Simulation summary

tetragonal TiPt5P [P4/mmm] / DFT (r2SCAN) (remark: the magnetic order is undecided) / magnetic moment: 0.04 μB per atom
monoclinic Ni3Cu13 [C2/m] / DFT (r2SCAN) / magnetic moment: 0.00 μB per atom